DFT results

Q: What does hybrid DFT (HSE06) give for a (100) slab of hafnium titanate (#119) (3.9 Å thick layer)?
A: The calculated band gap is 5.33 eV.
As measured, HfTiO4 (orthorhombic, Pbcn) has an optical gap of 3.42 eV (film, as deposited, indirect allowed transition, XPS Hf:Ti 0.48:0.52, optical absorption).

Task: estimate the hybrid DFT (HSE06) result for CuAlTe2 (I-42d).
Answer: calculated min. direct gap 2.124 eV
Measurements on it find a band gap of 2.06 eV (chalcopyrite, 300 K).